First-principles data

elementary step CH3NH* + * → CH3* + NH* on Al-terminated Ni2Al3(10-11) | harmonic transition-state theory on rev-vdW-DF2 (remark: this method missed its lab check on barriers) | 200 °C forward rate constant, log10(k/s⁻¹): -8.3 | 300 °C forward rate constant, log10(k/s⁻¹): -4.4 | 400 °C forward rate constant, log10(k/s⁻¹): -1.6 | log10 of the reverse rate constant in s⁻¹ at 300 °C, per site at unit coverages: -12.7